Calculated properties

compound	space group	case	method	remark	work function [eV]
Zr2NbIn	-	film, in (110) orientation,, film thickness ~12 Å	MS-B86bl	-	4.11
HfCu4Zn4	I4/mmm	(110) surface plane, 11.9 Å thick film	rev-vdW-DF2	-	4.71
RuRh4	I4/m	(001) surface plane, 5.7 Å thick film	HSE06	-	4.88
Zr4CuAs	P4/mcc	(101) surface, 8.3 Å film	PBEsol	-	3.59
Mg5Zn	P-6m2	(11-20) surface plane, 6.3 Å thick film	r2SCAN	-	3.35
PdPtGe	I-4m2	(100) surface plane, 7.9 Å thick film	r2SCAN	-	4.94
YTi2Ir2	-	film, in (100) orientation,, around 8 Å in thickness, indices relative to the ordered structure's axes, outermost Ir exchanged for Rh	HSE06	doubtful	3.56
WAs	I41md	(110) surface plane, 5.9 Å thick film	PBEsol	-	4.54
Pd8In	-	film, in (110) orientation,, roughly 12 Å in thickness, a {100} face of the cubic parent, outermost palladium substituted with nickel	r2SCAN	doubtful	4.48
Zr3Co2Cu3	P-62m	(10-10) surface, 5.7 Å film	LDA	-	4.03
ruthenium diboride	-	film, in (100) orientation,, film thickness ~10 Å	TASK	-	4.65
CoAl6Ge2	P-62m	(10-10) surface, 17.2 Å film	r2SCAN+rVV10	-	4.04
SrMgZn2	R-3m	(11-20) surface, 9.2 Å film	PBEsol	-	3.43
LaAuZn2Ge	I4mm	(100) surface plane, 4.2 Å thick film	AM05	-	3.47
TaNb2Si6	C222	(001) surface plane, 19.7 Å thick film	WC	-	3.99
BaRu2Ge2	Fddd	(100) surface plane, 11.0 Å thick film	BEEF-vdW	-	3.92
VMo3	Immm	(010) surface plane, 4.4 Å thick film	r2SCAN+SOC	-	4.47
TiTaB3	Cmcm	(001) surface plane, 9.2 Å thick film	PBEsol	-	4.31
Fe2Ni5	C2/c	(100) surface, 10.9 Å film	LDA	-	4.33
UCu2Ge2	I4/mmm	(100) surface plane, 4.0 Å thick film	r2SCAN	-	4.22
Nb2MnPd	P4/mmm	(110) surface plane, 8.1 Å thick film	PBEsol	-	4.35
LaCo2Ga5	Immm	(100) surface plane, 9.9 Å thick film	HSE06	-	4.33
Ti2PBi	P63/mmc	(11-20) surface, 5.4 Å film	r2SCAN	-	4.37
UCuC2	P4/nmm	(100) surface plane, 5.2 Å thick film	PBEsol	-	3.51